At the DFT (PBEsol) level, CoNi2Ru [I4/mmm] shows a formation energy from the elements of 0.1 eV/atom.
At the BEEF-vdW level, Al3O7P [R3m] shows a formation energy from the elements of -2.9 eV/atom.
At the r2SCAN meta-GGA level, Ge2S3Se3Sn [P3m1] (remark: doubtful: it includes the strain energy of another functional's geometry) shows a formation energy from the elements of -0.3 eV/atom.
According to DFT-LDA, AsMgTe [Pmn21] (remark: doubtful: it includes the strain energy of another functional's geometry) has a formation energy from the elements of -0.3 eV/atom.
At the RPA@r²SCAN level, AsB2N [I-42d] shows a formation energy from the elements of -0.2 eV/atom.
According to DFT (PBEsol), ordered CoSn1.5Si0.5 [Pn-3m] has a formation energy from the elements of -0.1 eV/atom.
According to BEEF-vdW, Al5Nb3 [Cmmm] (remark: doubtful: it includes the strain energy of another functional's geometry) has a formation energy from the elements of -0.3 eV/atom.
According to HSE06 hybrid DFT, CuFrNaPo2 [I-4m2] has a formation energy from the elements of -0.5 eV/atom.
At the PET-MAD-S 1.6 (machine-learned potential) level, BaBrCa2I5 [Cm] shows a formation energy from the elements of -2.1 eV/atom.
At the r2SCAN meta-GGA level, BiOSr3 [Pm-3m] shows a formation energy from the elements of -1.7 eV/atom.
At the r2SCAN meta-GGA level, As4CaPb2Zn [I-4] shows a formation energy from the elements of -0.2 eV/atom.
According to HSE06 hybrid DFT, CoNbP [P-62m] (remark: doubtful: it includes the strain energy of another functional's geometry) has a formation energy from the elements of -0.7 eV/atom.